Calculated properties

AgPbOBr in P4/nmm, at 2 GPa by rVV10 (remark: doubtful: the gap is so narrow that the bands may be crossed or inverted) -> calculated band gap 0.04 eV
Ag$_{2}$HgSiS$_{3}$Te in Cm, +2% (010) biaxial strain by rMS-RPBEl -> calculated band gap 0.35 eV
ZnCdHg3S2Te3 in Pm, +1% biaxial strain in the (001) plane by r2SCANh -> calculated band gap 0.21 eV
Ge$_{4}$SiC$_{3}$ in Pmm2 by DFT-HSE06 -> calculated band gap 0.72 eV
PdO$_{2}$F$_{5}$ in P1, at 0.5 GPa by DFT (LDA) -> calculated band gap 0.00 eV
Rb$_{2}$SbSeCl$_{5}$ in I4mm, sheared by +3.38% between the [110] and [001] axes by DFT-HSE06 -> calculated band gap 1.18 eV
HgSiSbAs in I2$_{1}$2$_{1}$2$_{1}$, same cell size and shape as CdSiSbAs by DFT-r2SCAN -> calculated band gap 0.00 eV
Zr$_{4}$GaB in P4/mcc by rSCAN -> calculated band gap 0.00 eV